Computed values

Formula & Symmetry & System & Functional & Remark & Result \\
\hline
wurtzite gallium nitride & - & Co at the Ga position, 1×10²⁰ cm⁻³ of defects in the +2 charge state, neglecting phonon-carrier scattering & HSE06 (partly with r²SCAN force constants) + T-matrix and Boltzmann transport & the same calculation in r2SCAN missed its lab check on dopants that give free carriers; the change in the bonds probably reaches beyond the atoms calculated; from a small supercell, whose images affect the defect strongly & average phonon-defect relaxation rate 1/τ at 1 THz, mass mismatch only 0.0010 ns⁻¹; average phonon-defect relaxation rate 1/τ at 1.5 THz, mass mismatch only 0.0054 ns⁻¹; average phonon-defect relaxation rate 1/τ at 2 THz, mass mismatch only 0.018 ns⁻¹; average phonon-defect relaxation rate 1/τ at 3 THz, mass mismatch only 0.10 ns⁻¹; average phonon-defect relaxation rate 1/τ at 4 THz, mass mismatch only 0.50 ns⁻¹; average phonon-defect relaxation rate 1/τ at 6 THz, mass mismatch only 3.7 ns⁻¹ \\
indium gallium zinc oxide (ZnInGaO4) & R3m, #160 & Rh at the In position, ordered host, 1×10²⁰ defects per cm³ in charge state 0 & r²SCAN + T-matrix and Boltzmann transport & this method missed its lab check; the real, disordered material conducts heat much less well & average phonon-defect relaxation rate 1/τ at 0.5 THz, mass mismatch only 0.00017 ns⁻¹; average phonon-defect relaxation rate 1/τ at 1 THz, mass mismatch only 0.0028 ns⁻¹; average phonon-defect relaxation rate 1/τ at 1.5 THz, mass mismatch only 0.015 ns⁻¹; average phonon-defect relaxation rate 1/τ at 2 THz, mass mismatch only 0.044 ns⁻¹; average phonon-defect relaxation rate 1/τ at 3 THz, mass mismatch only 5.9 ns⁻¹; average phonon-defect relaxation rate 1/τ at 4 THz, mass mismatch only 1.2 ns⁻¹ \\
carbon (C) & Fd-3m, #227 & substitutional Co, charge state -2, 3 unpaired electrons, free-carrier scattering neglected, defect concentration 1 × 10²⁰ cm⁻³ & HSE06 (partly with r²SCAN force constants) + T-matrix and Boltzmann transport & the same calculation in r2SCAN missed its lab check on dopants that give free carriers; leaves out scattering by the defect's spin or reorientation; from a small supercell, whose images affect the defect strongly & average phonon-defect relaxation rate 1/τ at 4 THz, mass mismatch only 0.78 ns⁻¹; average phonon-defect relaxation rate 1/τ at 6 THz, mass mismatch only 5.9 ns⁻¹; average phonon-defect relaxation rate 1/τ at 8 THz, mass mismatch only 38 ns⁻¹; average phonon-defect relaxation rate 1/τ at 12 THz, mass mismatch only 370 ns⁻¹; average phonon-defect relaxation rate 1/τ at 16 THz, mass mismatch only 91 ns⁻¹; average phonon-defect relaxation rate 1/τ at 24 THz, mass mismatch only 74 ns⁻¹ \\
zinc blende Ge0.5Si0.5 & F-43m, #216 & S at the Ge position, ordered host, 1×10²⁰ defects per cm³ in charge state 0 & r²SCAN + T-matrix and Boltzmann transport & this method missed its lab check; rough, as its electronic state depends on the k-points; the real, disordered material conducts heat much less well; rough, as a distortion around the defect is nearly unstable; sensitive to a small gap between the defect's levels & average phonon-defect relaxation rate 1/τ at 0.5 THz, mass mismatch only 0.0030 ns⁻¹; average phonon-defect relaxation rate 1/τ at 1 THz, mass mismatch only 0.048 ns⁻¹; average phonon-defect relaxation rate 1/τ at 1.5 THz, mass mismatch only 0.26 ns⁻¹; average phonon-defect relaxation rate 1/τ at 2 THz, mass mismatch only 0.93 ns⁻¹; average phonon-defect relaxation rate 1/τ at 3 THz, mass mismatch only 9.2 ns⁻¹; average phonon-defect relaxation rate 1/τ at 4 THz, mass mismatch only 36 ns⁻¹ \\
monoclinic gallium oxide & - & Gd at the Ga position, neutral defects on octahedrally coordinated Ga sites at 1×10²⁰ cm⁻³ & r²SCAN + T-matrix and Boltzmann transport & this method missed its lab check & average phonon-defect relaxation rate 1/τ at 1.5 THz, mass mismatch only 0.92 ns⁻¹; average phonon-defect relaxation rate 1/τ at 2 THz, mass mismatch only 4.6 ns⁻¹; average phonon-defect relaxation rate 1/τ at 3 THz, mass mismatch only 50 ns⁻¹; average phonon-defect relaxation rate 1/τ at 4 THz, mass mismatch only 48 ns⁻¹; average phonon-defect relaxation rate 1/τ at 6 THz, mass mismatch only 23 ns⁻¹ \\
4H-silicon carbide & - & H at the C position, 4H, C k site, -1 charge state, off-center H, free-carrier scattering neglected, defect concentration 1×10²⁰ cm⁻³ & HSE06 (partly with r²SCAN force constants) + T-matrix and Boltzmann transport & the same calculation in r2SCAN missed its lab check on dopants that give free carriers; from a small supercell, whose images affect the defect strongly; rough, as an atom is too loosely held to be harmonic & average phonon-defect relaxation rate 1/τ at 2 THz, mass mismatch only 0.010 ns⁻¹; average phonon-defect relaxation rate 1/τ at 3 THz, mass mismatch only 0.052 ns⁻¹; average phonon-defect relaxation rate 1/τ at 4 THz, mass mismatch only 0.16 ns⁻¹; average phonon-defect relaxation rate 1/τ at 6 THz, mass mismatch only 0.80 ns⁻¹; average phonon-defect relaxation rate 1/τ at 8 THz, mass mismatch only 2.7 ns⁻¹; average phonon-defect relaxation rate 1/τ at 12 THz, mass mismatch only 6.2 ns⁻¹ \\
corundum (alumina) & - & Sc at the Al position, q = -1, 1 unpaired spin, defect density 1e20 cm⁻³, without phonon-carrier scattering & PBEsol (partly with r²SCAN force constants) + T-matrix and Boltzmann transport & the same calculation in r2SCAN missed its lab check on dopants that give free carriers; leaves out scattering by the defect's spin or reorientation; sensitive to a small gap between the defect's levels & average phonon-defect relaxation rate 1/τ at 2 THz, mass mismatch only 0.038 ns⁻¹; average phonon-defect relaxation rate 1/τ at 3 THz, mass mismatch only 0.23 ns⁻¹; average phonon-defect relaxation rate 1/τ at 4 THz, mass mismatch only 0.93 ns⁻¹; average phonon-defect relaxation rate 1/τ at 6 THz, mass mismatch only 13 ns⁻¹; average phonon-defect relaxation rate 1/τ at 8 THz, mass mismatch only 39 ns⁻¹; average phonon-defect relaxation rate 1/τ at 12 THz, mass mismatch only 22 ns⁻¹ \\
zinc blende ZnSe & - & In at the Zn position, 1×10²⁰ cm⁻³ of defects in the +1 charge state, neglecting phonon-carrier scattering & r²SCAN + T-matrix and Boltzmann transport & this method missed its lab check on dopants that give free carriers & average phonon-defect relaxation rate 1/τ at 0.5 THz, mass mismatch only 0.011 ns⁻¹; average phonon-defect relaxation rate 1/τ at 1 THz, mass mismatch only 0.31 ns⁻¹; average phonon-defect relaxation rate 1/τ at 1.5 THz, mass mismatch only 5.8 ns⁻¹; average phonon-defect relaxation rate 1/τ at 2 THz, mass mismatch only 18 ns⁻¹; average phonon-defect relaxation rate 1/τ at 3 THz, mass mismatch only 10 ns⁻¹ \\
zinc blende indium phosphide & F-43m, #216 & Sr at the In position, 1×10²⁰ cm⁻³ of defects in the -1 charge state, neglecting phonon-carrier scattering & r²SCAN + T-matrix and Boltzmann transport & this method missed its lab check on dopants that give free carriers & average phonon-defect relaxation rate 1/τ at 0.5 THz, mass mismatch only 0.0029 ns⁻¹; average phonon-defect relaxation rate 1/τ at 1 THz, mass mismatch only 0.062 ns⁻¹; average phonon-defect relaxation rate 1/τ at 1.5 THz, mass mismatch only 0.60 ns⁻¹; average phonon-defect relaxation rate 1/τ at 2 THz, mass mismatch only 4.9 ns⁻¹; average phonon-defect relaxation rate 1/τ at 3 THz, mass mismatch only 15 ns⁻¹ \\
B1 magnesium oxide & - & Sb at the Mg position, 1×10²⁰ cm⁻³ of defects in the -1 charge state, neglecting phonon-carrier scattering & PBEsol (partly with r²SCAN force constants) + T-matrix and Boltzmann transport & the same calculation in r2SCAN missed its lab check on dopants that give free carriers & average phonon-defect relaxation rate 1/τ at 2 THz, mass mismatch only 2.7 ns⁻¹; average phonon-defect relaxation rate 1/τ at 3 THz, mass mismatch only 39 ns⁻¹; average phonon-defect relaxation rate 1/τ at 4 THz, mass mismatch only 400 ns⁻¹; average phonon-defect relaxation rate 1/τ at 6 THz, mass mismatch only 62 ns⁻¹; average phonon-defect relaxation rate 1/τ at 8 THz, mass mismatch only 26 ns⁻¹; average phonon-defect relaxation rate 1/τ at 12 THz, mass mismatch only 20 ns⁻¹ \\